Relaxed structures from a DFT study of these cases:
- an O vacancy with added H near the interface of orthorhombic HfO2(100) on amorphous SiO2
- an O vacancy near the interface of orthorhombic HfO2(100) on amorphous SiO2

They can include metastable forms and reference structures, such as a clean host or a free molecule. Learned potentials proposed many of the starting structures, and made any amorphous part.

A periodic cell (HHf50O173Si37, charge -1), relaxed in r2SCAN:
261
Lattice="11.2608 0 0 0.0512 11.2991 0 0 0 25.829" pbc="T T T"
O 9.632 7.972 0.007
O 11.151 10.218 0.034
O 6.698 1.063 0.111
O 2.867 6.01 0.161
O 4.922 7.632 0.227
O 9.261 1.879 0.265
O 0.332 6.762 0.326
O 7.223 8.843 0.278
O 4.86 4.144 0.399
O 2.436 10.915 0.397
Hf 9.059 4.105 0.939
Hf 2.389 1.836 0.956
Hf 1.083 4.953 0.963
Hf 3.533 9.294 1.111
Hf 11.235 8.573 1.197
Hf 5.865 2.782 1.332
Hf 4.604 5.86 1.3
Hf 6.791 10.693 1.259
Hf 10.407 0.607 1.439
Hf 8.183 7.374 1.408
O 8.74 10.696 1.745
O 4.212 1.591 1.784
O 10.849 3.669 1.828
O 6.544 6.178 1.864
O 1.836 8.412 1.89
O 7.651 3.31 2.395
O 1.997 3.384 2.42
O 5.305 10.043 2.404
O 0.931 1.081 2.458
O 3.179 5.556 2.648
O 8.845 5.576 2.563
O 9.876 7.894 2.558
O 6.45 1.008 2.703
O 4.133 7.867 2.653
O 10.976 10.185 2.676
O 0.696 6.093 2.943
O 5.268 3.996 3.006
O 7.466 8.609 3.003
O 3.001 10.659 3.029
O 9.743 1.609 3.108
Hf 4.585 0.507 3.613
Hf 0.24 2.832 3.612
Hf 7.017 5.09 3.636
Hf 2.396 7.29 3.622
Hf 9.222 9.649 3.725
Hf 7.898 1.796 4.016
Hf 3.397 4.049 4.009
Hf 10.244 6.27 4.02
Hf 5.617 8.548 3.975
Hf 1.242 10.825 3.991
O 3.447 1.949 4.446
O 10.262 4.202 4.503
O 5.774 6.479 4.465
O 1.219 8.736 4.497
O 8.031 11.038 4.52
O 0.474 1.28 5.034
O 7.239 3.544 5.035
O 5.012 10.306 5.022
O 2.712 5.794 5.104
O 9.5 8.066 5.054
O 1.635 3.534 5.185
O 8.407 5.795 5.195
O 3.901 8.037 5.245
O 6.112 1.282 5.276
O 10.65 10.326 5.256
O 4.621 4.232 5.707
O 0.139 6.496 5.723
O 6.885 8.772 5.694
O 2.413 11.028 5.731
O 9.089 1.996 5.751
Hf 2.249 1.796 6.271
Hf 9.035 4.06 6.282
Hf 4.528 6.311 6.274
Hf 0.046 8.591 6.28
Hf 6.785 10.845 6.285
Hf 10.292 0.612 6.629
Hf 5.801 2.853 6.646
Hf 1.336 5.106 6.648
Hf 8.063 7.388 6.604
Hf 3.592 9.621 6.623
O 4.074 1.701 7.149
O 10.865 3.937 7.143
O 6.368 6.181 7.099
O 1.886 8.466 7.117
O 8.612 10.747 7.156
O 0.812 1.125 7.635
O 9.845 7.912 7.64
O 5.354 10.176 7.645
O 7.577 3.405 7.687
O 3.121 5.623 7.671
O 8.718 5.647 7.817
O 4.234 7.916 7.85
O 10.982 10.165 7.826
O 6.447 1.129 7.901
O 1.964 3.365 7.854
O 0.74 6.203 8.344
O 7.468 8.487 8.34
O 9.692 1.697 8.391
O 5.204 3.908 8.407
O 3.012 10.737 8.38
Hf 4.644 0.648 8.929
Hf 0.16 2.867 8.915
Hf 6.893 5.179 8.905
Hf 2.477 7.365 8.889
Hf 9.168 9.685 8.894
Hf 10.152 6.357 9.193
Hf 1.181 10.796 9.217
Hf 7.856 1.889 9.299
Hf 3.373 4.005 9.336
Hf 5.645 8.637 9.282
O 1.2 8.714 9.646
O 5.64 6.549 9.677
O 10.197 4.292 9.77
O 3.399 1.934 9.91
O 8.081 11.147 9.896
O 0.461 1.224 10.201
O 2.709 5.788 10.243
O 9.531 8.095 10.22
O 5.06 10.414 10.231
O 7.231 3.679 10.372
O 8.344 5.927 10.391
O 10.62 10.292 10.37
O 6.056 1.447 10.529
O 1.5 3.532 10.472
O 3.838 8.159 10.542
O 9.039 2.147 11.033
O 4.592 4.259 11.048
O 11.263 6.486 11.026
O 6.928 8.895 10.952
O 2.172 10.842 11.143
Hf 0.113 8.595 11.409
Hf 8.989 4.222 11.48
Hf 4.398 6.375 11.454
Hf 6.623 10.927 11.518
Hf 2.08 1.675 11.605
Hf 10.173 0.589 11.686
Hf 8.194 7.524 11.835
Hf 1.179 5.108 11.935
Hf 5.888 3.047 12.084
O 6.342 6.326 12.147
O 1.784 8.283 12.333
Hf 3.293 9.541 12.311
O 10.78 3.877 12.459
O 8.426 11.011 12.55
O 2.941 5.859 12.809
O 3.488 0.927 12.913
O 2.172 3.302 12.942
O 9.866 8.233 12.864
O 6.127 1.216 13.035
O 8.78 5.799 12.964
O 5.202 10.319 13.041
O 10.995 10.396 12.973
O 7.474 3.795 13.182
O 4.594 7.701 13.187
Si 10.898 2.382 13.27
O 7.277 8.226 13.545
H 8.349 11.128 13.506
O 4.679 3.409 13.626
Si 6.077 7.187 13.567
Si 4.822 0.487 13.726
O 0.748 5.815 13.804
Si 10.362 9.311 13.998
Si 7.825 5.132 14.12
Si 3.181 3.475 14.232
O 2.752 9.835 14.232
Si 2.237 6.085 14.324
O 6.492 5.973 14.612
O 0.236 2.677 14.756
O 0.326 8.723 14.848
O 2.897 4.825 15.093
O 9.194 9.655 15.085
O 2.513 7.387 15.225
Si 1.904 8.892 15.213
O 4.846 0.676 15.354
O 2.923 2.318 15.36
O 8.725 4.962 15.455
O 0.462 0.297 15.976
Si 11.248 1.838 16.091
Si 4.146 1.845 16.283
O 9.646 1.762 16.414
O 9.495 7.365 16.384
O 5.108 3.151 16.506
Si 9.194 8.955 16.571
Si 9.438 5.773 16.674
O 1.803 9.486 16.748
O 10.851 5.046 17.009
Si 0.579 10.471 17.149
O 0.713 2.674 17.279
O 7.552 3.059 17.285
O 7.757 9.151 17.353
O 10.412 9.687 17.374
Si 8.82 2.193 17.727
Si 6.09 3.552 17.719
O 3.697 1.417 17.802
Si 11.162 3.833 18.057
O 6.138 5.125 18.14
O 8.673 5.577 18.076
O 0.79 0.03 18.504
O 8.287 0.884 18.506
O 9.815 3.103 18.636
Si 7.074 8.916 18.832
O 5.615 2.699 19.014
Si 7.376 5.809 18.971
O 5.463 9.047 19.14
O 7.329 7.387 19.24
Si 4.263 1.849 19.277
O 0.758 4.347 19.302
O 1.354 6.904 19.682
O 7.786 9.971 19.831
Si 8.471 0.104 19.902
O 0.586 9.352 20.049
Si 0.347 10.931 19.986
O 4.656 0.518 20.085
O 10.063 11.203 20.23
O 3.333 2.684 20.339
O 7.517 5.104 20.414
Si 1.217 5.44 20.359
O 3.114 8.762 20.438
Si 1.589 8.236 20.574
Si 4.726 8.799 20.585
O 2.669 5.106 20.953
O 1.07 0.46 21.115
O 7.904 1.01 21.094
O 5.127 4.367 21.165
O 5.215 7.44 21.323
Si 3.619 3.903 21.407
O 0.201 5.527 21.625
Si 4.706 0.191 21.674
Si 6.618 4.655 21.676
O 5.154 9.935 21.667
O 1.087 7.938 22.092
O 7.269 3.314 22.272
O 3.301 0.399 22.389
Si 7.244 1.714 22.357
O 5.741 1.138 22.474
Si 1.733 0.662 22.556
O 6.506 5.792 22.827
Si 0.459 6.612 22.81
Si 5.461 7.031 22.876
O 3.444 3.649 23.008
O 1.442 2.146 23.136
O 4.074 6.693 23.619
O 8.083 1.384 23.712
O 10.356 6.755 23.658
O 6.157 8.232 23.735
O 1.238 10.89 23.654
O 1.613 6.191 23.842
Si 2.56 2.853 24.122
Si 2.815 6.951 24.645
O 3.342 1.736 24.966
O 2.639 8.478 25.143
Si 7.898 1.902 25.216
Si 10.139 6.425 25.25
Si 5.848 8.675 25.242
Si 1.137 11.062 25.242
O 1.89 3.578 25.471
O 10.632 4.776 25.499
O 7.412 3.404 25.577
O 5.173 10.098 25.623
O 0.581 1.233 25.756
O 8.589 5.88 25.792

A periodic cell (HHf50O173Si37, charge -1), relaxed in r2SCAN:
261
Lattice="11.2608 0 0 0.0512 11.2991 0 0 0 25.829" pbc="T T T"
O 9.635 7.976 -0.002
O 11.151 10.227 0.032
O 6.7 1.071 0.108
O 2.864 6.014 0.165
O 4.92 7.643 0.228
O 9.265 1.885 0.258
O 0.331 6.766 0.321
O 7.225 8.849 0.272
O 4.865 4.153 0.393
O 2.439 10.921 0.39
Hf 2.394 1.844 0.949
Hf 9.061 4.11 0.936
Hf 1.082 4.957 0.956
Hf 3.536 9.301 1.105
Hf 11.24 8.579 1.188
Hf 5.872 2.791 1.327
Hf 4.609 5.867 1.295
Hf 6.797 10.7 1.253
Hf 10.413 0.616 1.433
Hf 8.188 7.383 1.404
O 8.747 10.704 1.74
O 4.219 1.6 1.774
O 10.852 3.677 1.825
O 6.548 6.191 1.86
O 1.839 8.42 1.887
O 0.939 1.093 2.45
O 7.658 3.321 2.39
O 2.005 3.398 2.414
O 5.312 10.053 2.397
O 8.85 5.588 2.563
O 9.883 7.904 2.553
O 6.458 1.019 2.699
O 3.192 5.57 2.653
O 4.137 7.884 2.654
O 10.985 10.195 2.671
O 0.705 6.103 2.941
O 5.276 4.008 3.001
O 7.474 8.621 2.998
O 3.009 10.672 3.019
O 9.752 1.62 3.103
Hf 4.592 0.517 3.604
Hf 0.251 2.845 3.607
Hf 7.023 5.104 3.634
Hf 2.403 7.302 3.62
Hf 9.232 9.661 3.719
Hf 7.908 1.81 4.009
Hf 3.407 4.064 4.008
Hf 10.254 6.282 4.019
Hf 5.626 8.561 3.97
Hf 1.251 10.84 3.983
O 3.461 1.965 4.437
O 10.275 4.216 4.501
O 5.783 6.494 4.463
O 1.232 8.751 4.498
O 8.046 11.053 4.514
O 0.487 1.294 5.02
O 7.251 3.559 5.029
O 5.025 10.32 5.013
O 2.722 5.81 5.106
O 9.515 8.082 5.052
O 1.646 3.549 5.184
O 8.418 5.812 5.198
O 3.913 8.054 5.25
O 6.128 1.295 5.271
O 10.661 10.343 5.252
O 9.102 2.015 5.747
O 4.637 4.251 5.702
O 0.151 6.512 5.723
O 6.904 8.789 5.686
O 2.428 11.045 5.72
Hf 2.267 1.81 6.266
Hf 9.053 4.076 6.281
Hf 4.533 6.33 6.273
Hf 0.061 8.611 6.277
Hf 6.799 10.858 6.276
Hf 10.304 0.63 6.619
Hf 5.816 2.867 6.633
Hf 8.081 7.41 6.602
Hf 3.604 9.645 6.623
Hf 1.345 5.12 6.652
O 4.095 1.723 7.138
O 10.875 3.962 7.15
O 6.381 6.218 7.095
O 1.896 8.487 7.124
O 8.626 10.766 7.152
O 0.815 1.148 7.607
O 9.864 7.931 7.643
O 5.369 10.191 7.629
O 7.591 3.425 7.682
O 3.131 5.645 7.672
O 8.738 5.666 7.823
O 11.004 10.186 7.821
O 6.464 1.145 7.9
O 1.982 3.378 7.85
O 4.238 7.938 7.857
O 7.487 8.517 8.341
O 9.706 1.717 8.4
O 5.23 3.946 8.386
O 0.753 6.224 8.351
O 3.026 10.769 8.374
Hf 4.672 0.66 8.934
Hf 0.183 2.858 8.919
Hf 6.903 5.211 8.882
Hf 2.479 7.401 8.891
Hf 9.199 9.706 8.877
Hf 10.17 6.383 9.206
Hf 1.197 10.833 9.232
Hf 7.858 1.908 9.297
Hf 3.413 4.017 9.312
Hf 5.658 8.66 9.278
O 5.648 6.565 9.679
O 1.203 8.737 9.666
O 10.232 4.303 9.824
O 3.471 1.991 9.89
O 8.153 11.185 9.914
O 0.584 1.267 10.166
O 2.729 5.809 10.241
O 9.544 8.127 10.229
O 5.082 10.422 10.208
O 7.221 3.718 10.36
O 8.348 5.956 10.383
O 10.639 10.348 10.361
O 6.093 1.451 10.545
O 1.521 3.569 10.459
O 3.842 8.17 10.56
O 11.282 6.502 11.028
O 6.897 8.868 10.967
O 9.004 2.189 11.056
O 4.6 4.281 11.05
O 2.221 10.848 11.158
Hf 8.944 4.246 11.444
Hf 0.103 8.637 11.429
Hf 4.441 6.393 11.452
Hf 2.128 1.681 11.609
Hf 6.61 10.906 11.602
Hf 9.747 0.389 11.72
Hf 1.302 5.139 11.81
Hf 8.188 7.543 11.848
Hf 5.895 3.045 12.083
O 6.368 6.293 12.165
Hf 3.278 9.53 12.332
O 1.758 8.29 12.359
O 10.773 3.861 12.601
O 8.311 10.84 12.564
O 2.919 5.947 12.784
O 2.269 3.394 12.888
O 9.858 8.207 12.877
O 10.943 10.377 12.945
O 3.478 0.971 12.965
O 8.809 5.768 12.962
O 6.09 1.233 13.053
Si 11.116 2.091 13.104
O 5.159 10.325 13.074
O 7.509 3.764 13.174
O 4.622 7.676 13.212
H 10.881 4.428 13.419
O 4.737 3.465 13.646
Si 6.095 7.145 13.594
O 7.291 8.182 13.576
Si 4.806 0.499 13.763
O 0.722 5.717 13.756
Si 10.289 9.326 14.004
Si 7.846 5.097 14.119
Si 3.227 3.515 14.213
Si 2.195 6.084 14.298
O 2.726 9.836 14.252
O 6.515 5.925 14.629
O 0.175 2.522 14.66
O 0.275 8.756 14.846
O 2.918 4.865 15.066
O 9.148 9.629 15.116
O 2.419 7.381 15.208
Si 1.85 8.901 15.215
O 2.926 2.367 15.341
O 4.822 0.689 15.389
O 8.759 4.927 15.447
O 0.396 0.244 15.98
Si 11.189 1.787 16.048
Si 4.12 1.874 16.293
O 9.593 1.753 16.385
O 9.472 7.338 16.392
O 5.087 3.174 16.528
Si 9.162 8.928 16.586
Si 9.429 5.753 16.688
O 1.763 9.463 16.763
O 10.85 5.041 17.017
O 0.678 2.659 17.198
Si 0.532 10.438 17.167
O 7.531 3.058 17.305
O 7.728 9.112 17.373
O 10.374 9.648 17.41
Si 8.797 2.174 17.718
Si 6.073 3.556 17.742
O 3.656 1.445 17.808
Si 11.158 3.8 18.033
O 8.658 5.55 18.084
O 6.125 5.126 18.173
O 0.745 0.024 18.506
O 8.28 0.862 18.5
O 9.815 3.072 18.617
Si 7.057 8.892 18.851
O 5.598 2.691 19.028
Si 7.375 5.796 18.998
O 5.442 9.003 19.14
Si 4.241 1.847 19.283
O 0.763 4.295 19.284
O 7.343 7.372 19.285
O 1.294 6.873 19.659
O 7.743 9.971 19.844
Si 8.45 0.093 19.903
O 0.576 9.34 20.045
Si 0.32 10.916 19.991
O 4.634 0.506 20.076
O 10.034 11.168 20.25
Si 1.196 5.406 20.34
O 3.32 2.679 20.352
O 7.522 5.076 20.434
O 3.091 8.701 20.41
Si 1.559 8.201 20.551
Si 4.697 8.762 20.578
O 2.661 5.109 20.927
O 1.044 0.455 21.113
O 7.894 1.027 21.081
O 5.115 4.376 21.165
O 5.203 7.416 21.328
Si 3.607 3.91 21.403
O 0.197 5.482 21.624
Si 4.684 0.171 21.663
Si 6.605 4.644 21.69
O 5.101 9.908 21.657
O 1.069 7.904 22.072
O 7.228 3.296 22.298
O 3.285 0.408 22.378
Si 7.228 1.695 22.358
Si 1.716 0.665 22.549
O 5.737 1.09 22.472
O 6.501 5.783 22.839
Si 0.452 6.58 22.799
Si 5.455 7.023 22.882
O 3.425 3.664 23.003
O 1.429 2.149 23.13
O 4.07 6.688 23.628
O 10.35 6.738 23.648
O 1.23 10.892 23.65
O 8.08 1.372 23.709
O 6.152 8.23 23.733
O 1.608 6.182 23.841
Si 2.549 2.857 24.113
Si 2.806 6.95 24.645
O 3.337 1.742 24.954
O 2.631 8.478 25.14
Si 7.901 1.905 25.209
Si 10.138 6.427 25.244
Si 5.848 8.681 25.238
Si 1.138 11.068 25.238
O 1.887 3.582 25.466
O 10.632 4.778 25.495
O 7.417 3.408 25.569
O 5.175 10.105 25.616
O 0.584 1.24 25.751
O 8.59 5.885 25.791

A periodic cell (HHf50O173Si37, charge -1), relaxed in r2SCAN:
261
Lattice="11.2608 0 0 0.0512 11.2991 0 0 0 25.829" pbc="T T T"
O 11.148 10.215 0.03
O 6.695 1.06 0.109
O 2.857 6.007 0.147
O 4.915 7.637 0.223
O 9.262 1.874 0.259
O 0.329 6.759 0.305
O 7.221 8.843 0.268
O 4.861 4.143 0.382
O 2.434 10.914 0.388
Hf 2.387 1.833 0.947
Hf 9.057 4.098 0.929
Hf 1.078 4.952 0.957
Hf 3.531 9.294 1.102
Hf 11.233 8.566 1.185
Hf 5.864 2.781 1.319
Hf 4.601 5.857 1.284
Hf 6.792 10.689 1.256
Hf 10.408 0.603 1.433
Hf 8.18 7.372 1.395
O 8.742 10.696 1.736
O 4.212 1.591 1.772
O 10.848 3.666 1.819
O 6.54 6.18 1.85
O 1.834 8.411 1.877
O 0.933 1.079 2.449
O 7.65 3.308 2.381
O 1.998 3.382 2.41
O 5.301 10.043 2.395
O 9.873 7.893 2.544
O 3.175 5.556 2.631
O 8.843 5.575 2.551
O 4.13 7.87 2.647
O 6.45 1.006 2.697
O 10.977 10.183 2.674
O 0.694 6.096 2.925
O 5.267 4.002 2.989
O 7.465 8.617 2.988
O 3.001 10.661 3.021
O 9.746 1.609 3.099
Hf 4.585 0.508 3.604
Hf 0.243 2.829 3.604
Hf 7.017 5.091 3.623
Hf 2.395 7.292 3.611
Hf 9.224 9.649 3.718
Hf 7.901 1.796 4.004
Hf 3.399 4.052 3.994
Hf 10.244 6.272 4.007
Hf 5.615 8.555 3.964
Hf 1.243 10.827 3.986
O 3.456 1.955 4.436
O 10.266 4.204 4.487
O 5.779 6.486 4.45
O 1.222 8.737 4.486
O 8.042 11.041 4.514
O 0.478 1.282 5.025
O 7.245 3.545 5.016
O 9.506 8.068 5.037
O 5.017 10.313 5.015
O 2.718 5.797 5.087
O 1.64 3.536 5.171
O 8.41 5.799 5.182
O 3.906 8.046 5.24
O 6.124 1.284 5.268
O 10.662 10.324 5.27
O 9.097 1.998 5.741
O 4.63 4.24 5.689
O 0.149 6.502 5.704
O 6.892 8.782 5.677
O 2.42 11.034 5.722
Hf 2.259 1.799 6.266
Hf 9.045 4.058 6.264
Hf 4.538 6.319 6.255
Hf 0.057 8.589 6.276
Hf 6.797 10.849 6.277
Hf 10.294 0.616 6.633
Hf 5.798 2.855 6.628
Hf 1.344 5.107 6.632
Hf 8.068 7.402 6.584
Hf 3.596 9.636 6.622
O 4.085 1.703 7.137
O 10.873 3.957 7.125
O 6.373 6.207 7.084
O 1.896 8.472 7.105
O 8.623 10.746 7.152
O 0.819 1.128 7.622
O 9.854 7.908 7.612
O 5.363 10.182 7.637
O 7.578 3.416 7.664
O 3.133 5.63 7.651
O 1.977 3.372 7.836
O 8.711 5.651 7.794
O 4.248 7.927 7.841
O 6.452 1.132 7.894
O 10.982 10.177 7.877
O 0.756 6.218 8.327
O 7.486 8.514 8.326
O 9.7 1.718 8.38
O 5.22 3.93 8.383
O 3.016 10.748 8.388
Hf 4.667 0.645 8.942
Hf 0.18 2.857 8.911
Hf 6.893 5.197 8.89
Hf 2.509 7.361 8.862
Hf 9.183 9.692 8.903
Hf 10.15 6.326 9.137
Hf 7.844 1.93 9.268
Hf 3.394 4.01 9.319
Hf 5.659 8.664 9.272
Hf 1.188 10.825 9.259
O 1.249 8.72 9.636
O 10.19 4.282 9.731
O 5.651 6.57 9.666
O 3.454 1.967 9.886
O 8.181 11.197 9.889
O 0.504 1.251 10.192
O 2.734 5.801 10.231
O 9.56 8.072 10.172
O 5.098 10.419 10.234
O 1.536 3.547 10.447
O 7.223 3.722 10.354
O 8.361 5.942 10.383
O 6.105 1.448 10.539
O 10.685 10.265 10.497
O 3.848 8.173 10.553
O 6.954 8.897 10.925
O 8.972 2.198 11.012
O 4.609 4.274 11.041
O 11.274 6.436 10.99
O 2.243 10.875 11.163
Hf 0.159 8.455 11.329
Hf 4.429 6.383 11.441
Hf 9.018 4.247 11.474
Hf 2.121 1.697 11.606
Hf 6.681 10.927 11.6
Hf 9.83 0.518 11.676
Hf 8.205 7.553 11.806
Hf 1.238 5.08 11.922
Hf 5.926 3.066 12.07
O 6.371 6.343 12.137
Hf 3.326 9.545 12.302
O 10.83 3.854 12.382
O 1.769 8.325 12.364
O 8.414 10.893 12.519
O 2.958 5.924 12.793
O 9.885 8.427 12.788
O 3.507 1.008 12.947
O 2.254 3.381 12.917
O 6.137 1.254 13.05
O 8.834 5.853 12.972
Si 11.031 2.296 13.08
O 5.181 10.355 13.069
O 7.526 3.835 13.158
O 4.627 7.729 13.184
O 10.943 10.645 13.302
O 7.308 8.242 13.52
O 4.747 3.475 13.636
Si 6.108 7.205 13.557
Si 4.835 0.536 13.744
O 0.763 5.822 13.781
H 0.458 11.014 13.756
Si 7.869 5.162 14.113
Si 10.263 9.324 14.079
Si 3.244 3.535 14.223
O 2.662 9.899 14.211
Si 2.247 6.122 14.303
O 6.532 6 14.605
O 0.142 2.59 14.656
O 0.281 8.736 14.842
O 2.942 4.886 15.078
O 2.5 7.43 15.205
Si 1.868 8.918 15.205
O 9.107 9.578 15.162
O 2.939 2.385 15.348
O 4.839 0.71 15.374
O 8.735 4.965 15.468
O 0.404 0.271 15.942
Si 11.184 1.824 16.025
Si 4.137 1.884 16.292
O 9.597 1.743 16.392
O 5.105 3.18 16.54
O 9.507 7.336 16.46
Si 9.165 8.912 16.648
Si 9.434 5.742 16.715
O 1.766 9.501 16.743
O 10.85 5.023 17.035
O 0.688 2.654 17.193
Si 0.539 10.477 17.154
O 7.547 3.05 17.331
O 7.735 9.102 17.424
O 10.387 9.68 17.407
Si 8.809 2.157 17.732
O 3.67 1.442 17.803
Si 6.087 3.55 17.761
Si 11.169 3.783 18.044
O 8.669 5.537 18.115
O 6.138 5.118 18.201
O 0.734 0.07 18.49
O 8.294 0.838 18.506
O 9.833 3.044 18.634
Si 7.056 8.876 18.897
O 5.609 2.675 19.039
Si 7.387 5.783 19.03
O 5.44 8.979 19.157
Si 4.247 1.837 19.284
O 0.781 4.271 19.292
O 7.357 7.359 19.325
O 1.292 6.855 19.649
Si 8.458 0.08 19.917
O 7.728 9.968 19.884
O 0.62 9.345 19.969
Si 0.331 10.917 19.973
O 4.626 0.488 20.072
Si 1.204 5.391 20.341
O 10.042 11.125 20.251
O 3.326 2.672 20.352
O 3.092 8.664 20.431
O 7.534 5.059 20.463
Si 1.55 8.189 20.533
Si 4.695 8.737 20.595
O 2.67 5.105 20.929
O 1.05 0.441 21.108
O 7.924 1.035 21.086
O 5.123 4.362 21.177
O 5.219 7.396 21.336
Si 3.612 3.902 21.406
O 0.199 5.471 21.618
Si 4.681 0.156 21.661
Si 6.61 4.628 21.713
O 5.091 9.892 21.665
O 1.005 7.92 22.04
O 7.229 3.281 22.323
O 3.285 0.402 22.379
Si 7.236 1.68 22.364
Si 1.716 0.656 22.547
O 5.746 1.071 22.459
Si 0.432 6.585 22.784
O 6.502 5.766 22.862
Si 5.461 7.009 22.893
O 3.421 3.656 23.005
O 1.426 2.14 23.125
O 4.07 6.682 23.627
O 10.333 6.723 23.638
O 1.228 10.883 23.647
O 8.08 1.344 23.715
O 6.155 8.223 23.733
O 1.604 6.207 23.813
Si 2.543 2.849 24.113
Si 2.801 6.952 24.636
O 3.33 1.732 24.951
O 2.632 8.479 25.133
Si 7.898 1.89 25.211
Si 10.131 6.416 25.237
Si 5.844 8.676 25.236
Si 1.134 11.058 25.235
O 1.88 3.574 25.463
O 10.629 4.77 25.491
O 7.413 3.395 25.561
O 5.171 10.1 25.615
O 0.578 1.229 25.747
O 8.583 5.873 25.783
O 9.629 7.965 25.819
